Simulation summary

compound, space group, case, functional, calculated minimum direct band gap [eV]
TaCuSrS₄(010) surface, #11, 8.3 Å film, HSE, 3.327